| Compound | Space group | Case | Functional | Result | lab value |
|---|---|---|---|---|---|
| cubic lanthanum aluminium oxide | - | uniaxially strained by +2% along [110], zero transverse strain | PET-OMAD-S (machine-learned potential) | frequency of the lowest Γ-point optical mode (negative values denote imaginary frequencies) -91.03 cm-1 | - |
| ScGaAlN3 | I4mm | - | PBEsol | frequency of the lowest Γ-point optical mode (negative values denote imaginary frequencies) 137.0 cm-1 | - |
| Zn3SeTe2 | Imm2, no. 44 | - | LDA | frequency of the lowest Γ-point optical mode (negative values denote imaginary frequencies) 57.78 cm-1 | - |
| ordered Ge0.25Si0.75 | P-4m2, no. 115 | under biaxial strain of +3.6% in the (100) plane | r²SCAN | frequency of the lowest Γ-point optical mode (negative values denote imaginary frequencies) 141.4 cm-1 | - |
| nickel monosilicide | Pmmn, no. 59 | +1.2% uniaxial strain parallel to [010] | LDA | frequency of the lowest Γ-point optical mode (negative values denote imaginary frequencies) 185.2 cm-1 | - |
| antiperovskite Cr3GaN | - | under biaxial strain of -3.6% in the (001) plane | SevenNet-0 (machine-learned potential) | frequency of the lowest Γ-point optical mode (negative values denote imaginary frequencies) -26.59 cm-1 | - |
| Ta3NbO10 | Amm2 | at 1.5 GPa | PBEsol | frequency of the lowest Γ-point optical mode (negative values denote imaginary frequencies) 45.15 cm-1 | - |
| ordered Cd0.5Zn0.5Te | P-4m2, no. 115 | -0.5% uniaxial strain parallel to [100] | MACE-MPA-0 (machine-learned potential) | frequency of the lowest Γ-point optical mode (negative values denote imaginary frequencies) 39.70 cm-1 | - |
| CaCd2Sb2 | P-3m1 | - | PBE+D3 | frequency of the lowest Γ-point optical mode (negative values denote imaginary frequencies) 52.12 cm-1 | - |
| TiCoCuNi | P4mm, no. 99 | - | PET-OMat-S (machine-learned potential) | frequency of the lowest Γ-point optical mode (negative values denote imaginary frequencies) 156.2 cm-1 | - |
| ordered Cd0.5Zn0.5O | P-4m2, no. 115 | - | SevenNet-0 (machine-learned potential) | frequency of the lowest Γ-point optical mode (negative values denote imaginary frequencies) 99.11 cm-1 | - |
| SnGeSi10 | Cm, no. 8 | - | PET-OMat-S (machine-learned potential) | frequency of the lowest Γ-point optical mode (negative values denote imaginary frequencies) 58.24 cm-1 | - |
| GeSb2SeTe3 | - | freestanding sheet | optB88-vdW | frequency of the lowest Γ-point optical mode (negative values denote imaginary frequencies) 25.95 cm-1 | - |
| ordered Ti0.5Hf0.5O2 | Cmmm, no. 65 | - | PBEsol | frequency of the lowest Γ-point optical mode (negative values denote imaginary frequencies) -157.4 cm-1; average electronic part of the relative permittivity 6.221; direction-averaged n(0) 2.494 | Ti0.5Hf0.5O2 (orthorhombic, Pbcn): refractive index = 2.2 (film, at 550 nm, annealed, XPS Hf:Ti 0.38:0.62) |
| ordered Na0.5Li0.5Ta0.5Nb0.5O3 | C2, no. 5 | - | PBE | frequency of the lowest Γ-point optical mode (negative values denote imaginary frequencies) 67.85 cm-1 | - |
| Ta6WC7 | C2/m, no. 12 | - | MACE-MPA-0 (machine-learned potential) | frequency of the lowest Γ-point optical mode (negative values denote imaginary frequencies) 42.18 cm-1 | - |